Computed values

optB86b-vdW on r2SCAN geometries gives Ca migration by the vacancy mechanism in Nb (Im-3m) (on Nb's site, paired with a vacancy of Nb) (remark: not checked against measurements) a 3D migration barrier of 0.93 eV, a highest transition-state energy among the impurity hops, referenced to the ground-state impurity–vacancy complex of 0.04 eV and a vacancy–solute binding energy, positive for attraction of 0.97 eV.
harmonic transition-state theory on r2SCAN+rVV10//rev-vdW-DF2 gives the reaction MoH2(EtCp)2* → MoH(EtCp)2* + H* on Mo(110) precovered with 9.1 H per nm² (simulation cell of 1.75 nm² in the surface plane) (remark: the same calculation in rev-vdW-DF2 missed its lab check on clean surfaces' barriers; may be too fast, as any rise to the separated fragments isn't counted) a log₁₀ of the reaction probability per gas-surface collision at 300 °C, without blocking by the layer of 0.0.